Computed values

Task: estimate the MACE-MPA-0 (machine-learned potential) result for Au2Hg6S3O (space group Pmm2) (remark: doubtful: it includes the strain energy of another functional's geometry).
Answer: mixing enthalpy with respect to Pmma AuHg₃O₂ and Pmma AuHg₃S₂ -8.086 meV per atom